First-principles data

formula & symmetry & method & volume [Å³ per atom] \\
\hline
Cs2Ca(O2)2 & I41/amd, tetragonal & DFT (r2SCAN) & 19.2 \\